Zn diffusion along the (21-31) twin boundary in hcp Ru
functional: RPBE
remark: the same calculation in r2SCAN missed its lab check
migration barrier of the pair of substitutional Zn and a vacancy on Ru sites (along [-12-1-3]): 1.85 eV
migration barrier of the pair of substitutional Zn and a vacancy on Ru sites (in the plane, perpendicular to [-12-1-3]): 1.85 eV
migration barrier of the Zn interstitial or interstitialcy (along [-12-1-3]): 1.18 eV
migration barrier of the Zn interstitial or interstitialcy (in the plane, perpendicular to [-12-1-3]): 1.66 eV